We ran r2SCAN+rVV10 on PdSO3 (palladium(II) sulfite) (space group C2/m) and found that its mh* (∥ a) is 0.84 mₑ and its hole effective mass along [010] is 5.9 mₑ.
We ran r2SCAN+rVV10 on LiAl(NH2)4 (lithium aluminum amide) (space group P2_1/c) and found that its mh* (∥ a) is 5.4 mₑ, its effective mass of holes along c* is 20 mₑ and its hole effective mass along [010] is 24 mₑ.
When TlBi2NiO6 (space group R3) is calculated with r2SCAN+U, the basal-plane hole effective mass is 3.9 mₑ and the c-axis hole mass mh,c is 9.4 mₑ.
When Mg2MnF6 (space group P4_2/mnm) is calculated with r2SCAN+U, the basal-plane hole effective mass is 2.5 mₑ.